## N diffusion along the (11-22)[1-100] symmetric tilt grain boundary in hcp Ru
r2SCAN results
remark: this method missed its lab check
segregation energy relative to the most stable site in bulk Ru (negative = favourable): -0.66 eV